DFT-HSE06 gives monoclinic Sn2PuF8 (space group C2/m) a computed least direct gap of 2.04 eV.
r2SCAN+rVV10 predicts that C5H10Cl2CuN4 (space group P-1) has a net moment of 0.0 μB/atom.